1. near-interface H interstitial in HfO2/Si(001), 2.2 Å into the amorphous HfO2 from interface 1, the upper (001) face of Si against HfO2, bonded to 1 O at charge +1, bonded to 1 Hf + 1 Si at charge -1: HSE06 (remark: one site in one model; its depth differs with its charge) net spin moment, q = -1 0.00 μ_B, closest-neighbor bond length of the H atom, to Si, charge state -1 1.73 Å, q_IAO(H), charge state -1 -0.29 e
2. reaction Ir(Cp)* → Ir* + (Cp)* on Al/Ir-terminated IrAl(110): rev-vdW-DF2 (remark: DFT didn't follow the whole path) d(Ir–C) at the transition state for the bond being cleaved 2.97 Å, ν‡ (magnitude of the imaginary frequency, fixed slab) 32 1/cm, q_ads(TS), net Bader charge -1.46 e, ZPE correction to E_a,fwd -0.07 eV
3. diamond cubic elemental silicon, tin-vacancy complex (SnSi–VSi), μ_tot(q = -1) = 1 μB, μ_tot(q = -2) = 0 μB: r²SCAN (remark: it has rearranged away from the named sites; one charge would lose its carrier to a band) ΔQ (-1/-2) 0.56 amu^½ Å, maximum ionic displacement between the -1 and -2 charge states 0.03 Å
4. vitreous AlN, one Kr atom, at the migration bottleneck of one glass model, centred 0.98 Å from the nearest atom before gas insertion, tightest contact 2.46 Å from guest Kr to host Al: r²SCAN+rVV10 (remark: a learned potential made the glass; bonds of the glass change; a lower path may be missing) distance covered in the barrier-crossing hop 0.9 Å, maximum net displacement of a glass atom in the jump over the barrier 1.6 Å, E_TS − E(shallower site) for that single hop at coarser settings 0.48 eV, barrier height of that single hop above the lower of its two minima, at coarser numerical settings 1.44 eV
5. amorphous InGaZnO4, O atom (bonded to 1 In, 2 Ga and 1 Zn; 2.58 Å from the defect) at an O vacancy holding one H (charge +1; as H on metal; the missing O was bonded to 2 In and 1 Ga; nearest metals Ga at 1.8 Å, In at 2.2 Å, In at 3.0 Å, Ga at 3.7 Å and Ga at 3.7 Å): HSE06 on r²SCAN geometries (remark: such values missed their lab check; a learned potential made the glass; the sign means little, as η is near 1) ¹⁷O NMR quadrupolar coupling parameter C_Q -3.94 MHz
6. gas-phase dissociative electron attachment e⁻ + GaMe2(iPr) → GaMe2⁻ + iPr: PBE0-D3(BJ)//ωB97X-D3(BJ) (remark: not checked against measurements) minimum energy thermochemically required for the reaction at 0 K 1.78 eV
7. bare Mo(110), C atom (bonded to 2 O and C, and to Mo of the surface) of intact adsorbed acetic acid, coverage 0.89 per nm²: r²SCAN ΔSCF on r²SCAN+rVV10 geometries carbon 1s electron binding energy below the Fermi level after calibration against a single experimental peak 286.59 eV
8. interstitial hydrogen in amorphous indium zinc oxide (In:Zn = 1:3), defect charge -1, hydroxyl bridging Zn and In via its O, with bonds of 1.99 and 2.17 Å respectively, H to next O 1.61 Å: r²SCAN (remark: a learned potential made the glass; this method's wavenumbers just missed their lab check) calculated harmonic O-H stretch frequency 3022 1/cm, R_O-H 0.998 Å, Q_B(H) 0.62 e
9. LaF3(0001), reaction La(PMe3)* + 3 F* → La vacancy + LaF3(PMe3)(g) at a top La atom (originally bonded to 9 F), lateral cell area of 1.33 nm²: HSE06-D3(BJ)//r²SCAN+rVV10 (remark: not checked against measurements) energy to desorb the etch product 5.99 eV
10. H/Si0.5Ge0.5(100)-(2×1) with two H per dimer, one on each atom, O atom (in C5H9O2; bonded to C, and to Si of the surface; accepting an H bond from O) of reacted acetylacetone (enol) (turned into C5H9O2 (with H from the slab, on Si)), surface concentration Γ = 0.82 nm⁻²: r²SCAN ΔSCF on r²SCAN+rVV10 geometries (remark: not checked against measurements; one random arrangement of the alloy; other products may be lower) O 1s binding energy shift relative to O bonded to C in gas-phase acetylacetone -0.89 eV, initial-state part of the O 1s shift (relative to O bonded to C in gaseous Hacac) 0.92 eV, final-state (screening) part of the O 1s shift (relative to O bonded to C in gaseous Hacac) -1.81 eV
11. Ru(0001) slab with an adatom, reaction RuCl2(CO)* → RuCl2(CO)(g) at the added Ru atom (originally bonded to 3 Ru), lateral cell area of 1.57 nm²: rev-vdW-DF2//r²SCAN+rVV10 (remark: not checked against measurements; a state may be metastable; another spin state is close in energy) energy to desorb the etch product 4.51 eV
12. CuO(cod) adsorbed on Cu(111), cod: 1,5-cyclooctadiene: RPBE//rev-vdW-DF2 (remark: the same calculation in rev-vdW-DF2 missed its lab check) ΔE_form (ref. Cu(s), CH4(g), H2O(g), H2(g)) 10.59 eV
13. polar orthorhombic (Pca21) ZrO2 with Y on 12.5% of the cation sites and Ta on 12.5% of the cation sites, stress-free, one quasi-random Zr24Y4Ta4O64 cell: LDA mean static dielectric constant at fixed strain 25.2, long-axis (a) static dielectric constant, strain-clamped 21.8, static dielectric constant along b at fixed strain 27.7, static dielectric tensor component ε_33 at fixed strain, with 3 along the polar axis c 26.2
14. amorphous SiO2 surface with an OH density of 4.1 nm⁻², reaction O-H* + Ru(chd)(CO)3 → O-Ru(CO)3(chd·H)* (Ru(chd)(CO)3 = tricarbonyl(1,3-cyclohexadiene)ruthenium) at a full inhibitor layer of acetic acid (bound by AcOH + OH* → C2H3O2* + H2O; 3.4 per nm²), less one molecule per cell,, lateral cell area: 1.45 nm²: optB88-vdW//r²SCAN+rVV10 (remark: not checked against measurements; one patch of a glass that a learned potential made; the slab has a lower form) adsorbed-product state energy with respect to the isolated reactants -0.33 eV
15. TiN(111) slab capped by a complete O plane in place of the next N plane, with one O–H bond per three capping O atoms, surface O atom (bonded to 3 Ti, and to Al of the adsorbate; level with the adsorbate-free surface's top heavy atom) beside intact adsorbed AlMe3, surface concentration Γ = 1.08 nm⁻²: r²SCAN ΔSCF on r²SCAN+rVV10 geometries (remark: its lab check passed, but had no case like this; an idealized termination) oxygen 1s electron binding energy below the Fermi level after calibration against a single experimental peak 530.85 eV
16. gaseous RuCpMe(CO)2: ωB97M-V//PBE0-D3(BJ) spin multiplicity of the ground state 1